DFT results

Task: estimate the r2SCAN result for Sc4Se3Zn (Cmmm).
Answer: plasma frequency 2.78 eV, root-mean-square Fermi velocity 4.34 ×10⁵ m/s, ρ·λ 28.8 ×10⁻¹⁶ Ω m², lowest free-carrier plasma energy 2.46 eV, plasma frequency along the direction where it is highest 2.96 eV and ρλ product along the best axis 26.5 ×10⁻¹⁶ Ω m²

Q: What does r2SCAN+U give for Cr2O3F (Imma)?
A: The CIE 1976 lightness is 42, the colour parameter a* is 1, the colour coordinate b* is -8 and the C* is 8.

Task: estimate the r2SCAN result for NaH2PO4·2H2O (P212121).
Answer: single-crystal elastic constant C11 29.5 GPa, single-crystal elastic constant C12 15.3 GPa, single-crystal elastic constant C13 23.2 GPa, single-crystal elastic constant C22 46.6 GPa, single-crystal elastic constant C23 25.3 GPa and single-crystal elastic constant C33 58.3 GPa

Task: estimate the r2SCAN result for La2NiSi3 (Fmmm).
Answer: principal EFG component Vzz at the Ni site 3.09 ×10²¹ V/m², Ni quadrupolar asymmetry parameter ηQ 0.03, Ni NQCC (absolute value) 12.1 MHz and highest nuclear quadrupole resonance frequency of nickel 6.06 MHz

Q: What does r2SCAN give for Cu2O2Pr2SeTe (P4mm)?
A: The E_form is -2.04 eV per atom.

Q: What does r2SCAN give for AgGa2Pt3 (P4/mmm)?
A: The DOS at the Fermi level (SOC included) is 0.32 per eV per atom.

Q: What does r2SCAN + SOC give for BiCuS3 (Pnma)?
A: The valence-band spin splitting Δv is 0.00 meV, the coefficient α of the SOC-induced valence-band spin splitting is 0.00 eV Å, the conduction band spin-splitting energy is 0.00 meV and the CB spin-splitting coefficient α is 0.00 eV Å.

Q: What does r2SCAN give for Ca3In3Zn8 (Immm)?
A: The absorption cross section per unit volume of a small sphere in water from 400 to 700 nm is 15 μm²/μm³ and the absorption cross section per unit volume of a small sphere in water from 700 to 1350 nm is 3.4 μm²/μm³.

Task: estimate the r2SCAN result for PdSr2Zn2 (C2/m).
Answer: imaginary part of the dielectric constant due to interband transitions at 3 eV 5.6 and imaginary part of the dielectric constant due to interband transitions at 5 eV 2.9

Q: What does r2SCAN+U give for CoCu2O7Sr2Y (Ima2)?
A: The modulus of rigidity is 62.9 GPa, the Young's modulus is 162 GPa, the Poisson ratio is 0.29, the mass per unit volume is 5.59 g/cm³, the bulk modulus B is 126 GPa and the universal anisotropy index (5G_V/GR + KV/KR − 6) is 0.25.

Q: What does r2SCAN give for GeMn2Ni (P4/mmm)?
A: The net spin moment is 0.00 μB/atom.

Q: What does r2SCAN give for Na2OsO4 (P-62m)?
A: The me* (∥ ab) is 32 m_0 and the electron effective mass me* along the c direction is 6.4 m_0.